tetragonal Y5SiSe4 (I4/m, #87) by r2SCAN -> bulk modulus 79 GPa
rhombohedral Hf2AsTe2 (R-3m, #166) by r2SCAN+rVV10 -> bulk modulus 43 GPa
orthorhombic HfMoAl (Cmcm, #63) by r2SCAN -> bulk modulus 160 GPa
YIn2Sn (P4/mmm) by PBEsol -> bulk modulus 64 GPa